* tantalum rhodium germanide (TaRhGe) (Pnma), c > a > b: DFT (r2SCAN) length of lattice vector a 6.431 Å, lattice constant b 3.830 Å, lattice constant c 7.425 Å
* gas-phase reaction BH2(CF3) → BH2 + CF3: a collision-limit estimate on CCSD(T)//PBE0-D3(BJ) (remark: not checked against measurements) upper limit of log10 k∞ (k∞ in s⁻¹) at 200 °C -29.2, upper limit of log10 k∞ (k∞ in s⁻¹) at 300 °C -21.0, upper limit of log10 k∞ (k∞ in s⁻¹) at 400 °C -15.2
* WC-type zirconium monotelluride, at the r2SCAN equilibrium geometry: HSE06 + Boltzmann transport with a constant mean free path (remark: the same calculation in r2SCAN missed its lab check; its Fermi surface is small, so slight doping could change this greatly) 1/(e·abs(mean RH)) at 295 K 0.0736 ×10²² cm⁻³, μ_Hall/ℓ (T = 295 K, MFP ℓ in nm) 5.20 cm² V⁻¹ s⁻¹
* a-InGaZnO₄ obtained at a quenching rate of 270 K ps⁻¹, O atom (bonded to 1 In, 1 Ga and 1 Zn; 3.70 Å from the defect) at interstitial H (charge -1; as a hydroxyl; nearest metals Zn at 2.4 Å, Zn at 2.5 Å, In at 2.7 Å, In at 2.8 Å and Ga at 3.2 Å): DFT (r2SCAN) (remark: such values missed their lab check; a learned potential made the glass; metals trap two of the electrons, and in HSE06 such forms are almost never as stable as charge +1) oxygen-17 quadrupolar coupling C_Q 4.55 MHz, EFG asymmetry parameter η 0.25
* rutile TiO₂/SiO₂ (101) superlattice, 1 and 3 cation planes in turn, stress-free, space group P21, the ideal rutile cell's axes, single domain at 0 K and fixed strain: DFT (PBEsol) (remark: the same calculation in r2SCAN+rVV10 missed its lab check; functionals disagree on how polar it is; the cell is polar, so this may be a frozen ferroelectric's response; undoped rutile TiO2 comes out much too soft) dielectric constant κ normal to the layers, averaged over the field range ±1 MV/cm 16.7, field-induced out-of-plane polarization at 1 MV/cm 1.39 μC/cm2, energy-storage density W at E = 1 MV/cm (E ⊥ layers) 0.70 J/cm³
* single Au atom on a free-standing 1H-MoS₂ sheet one layer thick, with one S vacancy on its upper face, stretched 2% biaxially, adatom arriving from the upper side, at its relaxed position, 80-atom periodic layer: HSE06+rVV10 on r2SCAN+rVV10 geometries ε_HOMO relative to E_vac on the atom's side -5.55 eV, LUMO energy relative to the vacuum level on the atom's side -4.77 eV
* gaseous W(OH), name: hydroxotungsten: r2SCAN-D4//ωB97X-D3(BJ) (remark: not checked against measurements; a ground state's spin is unsure) vertical ionization energy 7.08 eV, adiabatic ionization potential 7.03 eV, electron affinity (vertical) 0.93 eV, adiabatic electron affinity 1.01 eV
* a free-standing (001) film of 8 cation layers cut from polar orthorhombic (Pca21) HfO2, polar axis c, 1×2 cell, with 1 × (O²⁻ added on the positive face and O²⁻ taken off on the negative face) per 52 Å² cell: r2SCAN+rVV10 (remark: not checked against measurements; the k-mesh can miss a band edge) ionization potential E_vac − E_VBM at the positively polarized surface 7.35 eV, ionisation energy I of the surface with negative bound charge 7.36 eV, electron affinity (positive polarization face) 3.38 eV, E_vac − E_CBM at the negative polar face 3.38 eV, calculated bandgap energy (counting any surface states) 3.98 eV
* O₂* on Rh(111) with C5H5 preadsorbed at 1.3 nm⁻², lateral cell area: 1.57 nm²: RPBE//rev-vdW-DF2 (remark: the same calculation in rev-vdW-DF2 missed its lab check on clean surfaces) Ead (negative = bound) -1.00 eV
* Au (Fm-3m), Sb on Au's site: RPBE (remark: the same calculation in PBEsol missed its lab check) trace of the relaxation volume tensor 7.4 Å3, strain derivative of the formation energy under tensile biaxial strain in the (111) plane -32 meV/%, ∂E_form/∂ε for [100] uniaxial loading with free lateral relaxation, tensile strain positive -4 meV/%
* a-In-Ga-O (cation ratio In:Ga = 1:2), In atom (neighbours O at 2.12, 2.16, 2.17, 2.20, 2.21 and 2.23 Å; nearest metal Ga at 2.91 Å; 4.23 Å from the defect) at an O vacancy (charge +1; the missing O was bonded to 1 In and 2 Ga; nearest metals Ga at 1.8 Å, Ga at 2.0 Å, In at 2.3 Å, In at 3.3 Å and Ga at 3.5 Å): DFT (r2SCAN) (remark: not checked against measurements; a learned potential made the glass; it may ionize in a larger cell; this method's Ga and In couplings were 30 to 70% too small in two measured radicals; the isotropic part lacks core polarization; this form is never the stable one in HSE06) ¹¹⁵In isotropic hyperfine coupling constant 151 MHz, principal ¹¹⁵In hyperfine coupling constant of least magnitude 148 MHz, ¹¹⁵In hyperfine coupling tensor principal component (intermediate in magnitude) 149 MHz, ¹¹⁵In A-tensor principal value (largest by absolute value) 155 MHz
* Al/Co-terminated CoAl(110) with adsorbed AlH₂Cl: r2SCAN+rVV10//rev-vdW-DF2 (remark: the same calculation in rev-vdW-DF2 missed its lab check; the slab's lower magnetic state isn't used) Ead (negative = bound) -4.07 eV, formation energy, ΔE_form, using solid Al, HCl gas and H₂ gas as references -4.17 eV
* gaseous BH2Me, name: methylborane: ωB97M-V without VV10//ωB97X-D3(BJ) (remark: not checked against measurements) isotropic static electronic polarizability 4.43 Å3
* gas-phase dissociative electron attachment e⁻ + SiH3(dmp) → SiH2(dmp)⁻ + H, dmp: 3-dimethylaminopropyl: CCSD(T)//ωB97X-D3(BJ) (remark: not checked against measurements) thermochemical onset at 0 K 2.66 eV
* a-In-Ga-O (cation ratio In:Ga = 3:1), 16 O atoms (those within 4 Å of the defect) at an O vacancy holding two H (charge 0; as two H on metals; the missing O was bonded to 2 In and 2 Ga; nearest metals Ga at 2.1 Å, In at 2.1 Å, Ga at 2.2 Å, In at 2.5 Å and Ga at 3.3 Å): DFT (r2SCAN) (remark: not checked against measurements; a learned potential made the glass) mean initial-state chemical shift in O 1s binding energy with respect to the same sites in the defect-free host 0.04 eV
* 3C-SiC (F-43m), Rh on Si's site: r2SCAN with HSE06 band edges + a polaron self-interaction correction (remark: less sure for a partly filled d or f shell) (+/0) CTL above the VBM 1.52 eV, (+/0) CTL below the CBM 0.71 eV